Computed values

Q: What does r²SCAN give for the vanadium gallium hydride V7Ga3H2 [Cmmm, orthorhombic]?
A: The V 3d projected DOS at the Fermi level (states/eV per V atom) is 0.73, the Ga 4s projected DOS at the Fermi level (states/eV per Ga atom) is 0.012, the Ga 4p projected DOS at the Fermi level (states/eV per Ga atom) is 0.13 and the H 1s projected DOS at the Fermi level (states/eV per H atom) is 0.003.